Computed values

When cleavage fracture along a (101̄0) sheet of Cu_i defects in gallium nitride (GaN) (P6₃mc) (wurtzite phase, Cu areal density 1.51 nm⁻², i.e. 1 per 4 in-plane primitive cells, no net charge, cleavage between atomic layers separated by 1.84 Å, mixed Ga/N termination on each side) is calculated with r²SCAN+rVV10 on r²SCAN geometries (remark: not checked against measurements), the change in the relaxed work of separation per Cu atom (its segregation energy from the crystal to the new surface, negative if it embrittles) is -4.14 eV, the relative change in the relaxed work of separation (from the pure crystal's) is -24.3 % and the relaxed work of separation (both faces together) is 3.12 J/m².